Simulation summary

DFT (r2SCAN) gives wurtzite AlN with 4.17% B on the cation sublattice ((0001) film at -2% biaxial strain, one quasi-random Al46B2N48 cell) (remark: not checked against measurements) a basal-plane static dielectric constant at fixed strain of 7.65 and a static relative permittivity ε_r along c at constant strain of 9.06.
DFT (r2SCAN) gives wurtzite AlN with Y on 8.33% of the cation sites ((0001) film at +1% biaxial strain, one quasi-random Al44Y4N48 cell) (remark: not checked against measurements) a basal-plane static dielectric constant at fixed strain of 8.65 and a static relative permittivity ε_r along c at constant strain of 10.53.
DFT-PBEsol predicts that wurtzite AlN with 25% In on the cation sublattice (stress-free, one quasi-random Al36In12N48 cell) has a basal-plane static dielectric constant at fixed strain of 9.32 and a static relative permittivity ε_r along c at constant strain of 10.82.
DFT (LDA) predicts that wurtzite AlN with 8.33% Gd on the cation sublattice ((0001) film at -1% biaxial strain, one quasi-random Al44Gd4N48 cell) (remark: not checked against measurements) has a basal-plane static dielectric constant at fixed strain of 8.78 and a static relative permittivity ε_r along c at constant strain of 10.47.
DFT-PBEsol predicts that wurtzite Al₀.₆₇Sc₀.₃₃N with 8.33% La on the cation sublattice ((0001) film at -2% biaxial strain, one quasi-random Al28Sc16La4N48 cell) (remark: not checked against measurements) has a basal-plane static dielectric constant at fixed strain of 11.93 and a static relative permittivity ε_r along c at constant strain of 15.16.
DFT (LDA) predicts that wurtzite Zn0.67Mg0.33O with Ti on 2.08% of the cation sites and compensating vacancies on 2.08% of the cation sites (stress-free, one quasi-random Zn30Mg16TiO48 cell) (remark: not checked against measurements) has a basal-plane static dielectric constant at fixed strain of 7.77 and a static relative permittivity ε_r along c at constant strain of 9.03.
hybrid DFT (HSE06) gives wurtzite Al₀.₇₅Sc₀.₂₅N with 8.33% Lu on the cation sublattice (stress-free, one quasi-random Al32Sc12Lu4N48 cell) a basal-plane static dielectric constant at fixed strain of 9.26 and a static relative permittivity ε_r along c at constant strain of 12.85.
r2SCAN+rVV10 predicts that wurtzite GaN with Ca on 4.17% of the cation sites and Si on 4.17% of the cation sites (stress-free, one quasi-random Ga44Ca2Si2N48 cell) (remark: not checked against measurements) has a basal-plane static dielectric constant at fixed strain of 9.72 and a static relative permittivity ε_r along c at constant strain of 10.69.
DFT-PBEsol predicts that wurtzite GaN with In on 16.7% of the cation sites ((0001) film at +3% biaxial strain, one quasi-random Ga40In8N48 cell) (remark: not checked against measurements) has a basal-plane static dielectric constant at fixed strain of 11.98 and a static relative permittivity ε_r along c at constant strain of 12.58.
DFT (r2SCAN) predicts that wurtzite Al0.75Sc0.25N with Si on 6.25% of the cation sites and compensating vacancies on 2.08% of the cation sites ((0001) film at +3% biaxial strain, one quasi-random Al32Sc12Si3N48 cell) (remark: not checked against measurements) has a basal-plane static dielectric constant at fixed strain of 9.87 and a static relative permittivity ε_r along c at constant strain of 14.28.
r2SCAN+rVV10 gives wurtzite AlN with Sr on 4.17% of the cation sites and Zr on 4.17% of the cation sites (stress-free, one quasi-random Al44Sr2Zr2N48 cell) a basal-plane static dielectric constant at fixed strain of 8.54 and a static relative permittivity ε_r along c at constant strain of 11.06.
r2SCAN+rVV10 gives wurtzite AlN with La on 8.33% of the cation sites ((0001) film at +3% biaxial strain, one quasi-random Al44La4N48 cell) (remark: not checked against measurements) a basal-plane static dielectric constant at fixed strain of 10.11 and a static relative permittivity ε_r along c at constant strain of 12.12.